Formula & Space group & Theory & Result \\
\hline
C$_{14}$H$_{14}$N$_{2}$O$_{4}$ & P$\bar{1}$, No. 2 & r2SCAN+rVV10 & electrons per atom (filled shells, C 2p) 2.7; band centre from the valence band top (filled shells, C 2p) -4.61 eV; electrons per atom (filled shells, H 1s) 0.7; band centre from the valence band top (filled shells, H 1s) -5.38 eV; electrons per atom (filled shells, O 2p) 4.7; band centre from the valence band top (filled shells, O 2p) -3.08 eV \\
Ni$_{2}$Au & Fd$\bar{3}$m, No. 227 & r²SCAN & unscreened plasma energy of free electrons 5.62 eV; plasmonic quality −ε1/ε2 at 633 nm 0.47; sunlight absorbed by an opaque piece 33 %; daylight through a 10 nm film 27 %; mean interband ε2 from 800 to 2500 nm 38 \\
ScPt$_{2}$Zn$_{2}$Ga$_{2}$ & R$\bar{3}$m, No. 166 & r²SCAN & quadrupole coupling size (Zn) 20.0 MHz; highest NQR line (Zn) 6.01 MHz; field gradient Vzz (Ga) -6.63 ×10²¹ V/m²; field gradient's asymmetry (Ga) 0.00; quadrupole coupling size (Ga) 27.4 MHz; highest NQR line (Ga) 13.7 MHz \\
Na$_{4}$SnSe$_{4}$ & P$\bar{4}$2$_{1}$c, No. 114 & r2SCAN+rVV10 & mean Bader charge (Na) 0.85 e; mean Bader charge (Sn) 1.28 e; mean Bader charge (Se) -1.17 e \\
Na$_{3}$NdBi$_{2}$S$_{6}$ & C2/m, No. 12 & r²SCAN & distance to the next valence band 0.33 eV \\
ZrTiCS & P6$_{3}$mc, No. 186 & r²SCAN & quadrupole coupling size (Ti) 2.30 MHz; highest NQR line (Ti) 0.494 MHz; field gradient Vzz (C) 0.44 ×10²¹ V/m²; field gradient's asymmetry (C) 0.00; field gradient Vzz (S) 2.42 ×10²¹ V/m²; field gradient's asymmetry (S) 0.00 \\
CaCd2Br6 & C2/m & r2SCAN+rVV10 & hole mass (at 24° from [10−1]) 1.1 m_e; hole mass (at 17° from [101]) 2.1 m_e; hole mass (along b) 2.5 m_e \\
SrNi$_{2}$GeN & Cmcm, No. 63 & r²SCAN & nearest neighbours (Ni–N) 1.81 Å; nearest neighbours (Ni–Ge) 2.45 Å; nearest neighbours (Sr–N) 2.63 Å \\
CsK$_{2}$IrO$_{2}$ & Pnnm, No. 58 & r2SCAN+rVV10 & hole mass (along b) 17 m_e \\
Sc6Au2ON & Fm-3m & r²SCAN & field gradient Vzz (N) 0.00 ×10²¹ V/m² \\
Sr2BiAlTe5 & Cmc21 & r2SCAN+rVV10 & volume 34 Å³/atom \\
AgHf2N & Cmcm & r²SCAN & width of hyperbolic range 0.00 eV; mean interband ε2 from 800 to 2500 nm 32 \\